Calculated properties

[DFT (PBEsol)] Os4IrCoSi2 in P-4m2, on the lattice of Mo4IrCoSi2: mean distance to the nearest neighbour = 2.490 Å, mean distance from the Os site to its first shell of neighbours = 2.735 Å
[DFT (r2SCAN)] Sr2SnGeO6 in C2/m, at the lattice parameters of Sr2SnRuO6: mean distance to the nearest neighbour = 2.086 Å, mean distance from the Ge site to its 6 nearest neighbours = 1.940 Å
[hybrid DFT (HSE06)] Sn4SO7 in R3, [0001]–[1-100] shear strain: +4.5%: mean distance to the nearest neighbour = 2.102 Å, shortest distance from S to its first shell of neighbours = 2.380 Å, longest distance from S to its first shell of neighbours = 2.385 Å
[DFT (r2SCAN)] Al8PAs4Sb3 in R3m, at the lattice parameters of Ga8PAs4Sb3: mean distance to the nearest neighbour = 2.480 Å, mean distance from the Al site to its 4 nearest neighbours = 2.524 Å
[DFT (r2SCAN)] LaZr2Pb in Cmcm, at the lattice parameters of LaZr2Sn: mean distance to the nearest neighbour = 3.188 Å, mean distance from the Pb site to its 9 nearest neighbours = 3.283 Å
[DFT (PBEsol)] FeCo6Ga3 in P21/m, +3% uniaxial strain along [100], other dimensions held: mean distance to the nearest neighbour = 2.423 Å, shortest distance from Ga to its first shell of neighbours = 2.423 Å, longest distance from Ga to its first shell of neighbours = 2.920 Å
[DFT (r2SCAN)] BaCaAl4Se4Te4 in C222, [010] axis strained by +1.5%, remaining dimensions unchanged: mean distance to the nearest neighbour = 2.605 Å, shortest distance from Al to its first shell of neighbours = 2.386 Å, longest distance from Al to its first shell of neighbours = 2.659 Å
[DFT (r2SCAN)] Pb3SnSe3Te in Amm2, -3% biaxial strain in (001), no Poisson relaxation: mean distance to the nearest neighbour = 2.994 Å, shortest distance from Sn to its first shell of neighbours = 2.961 Å, longest distance from Sn to its first shell of neighbours = 3.109 Å